DFT results

HSE06 hybrid DFT run on Tl2PuCl6 (P-3m1, #164) finished: magnetic moment per atom = 0.44 Bohr magnetons per atom
HSE06 hybrid DFT run on CuGa3As2Se2 (P-4m2, #115) finished: CBM effective mass = 0.08 m0
r2SCAN+D3(BJ) run on SeS (selenium monosulfide) (C2, #5) finished: calculated energy gap = 1.76 eV
r2SCAN meta-GGA run on CsScS2 (P63/mmc, #194) finished: lowest zone-centre optic mode frequency (negative when imaginary) = 48.87 cm-1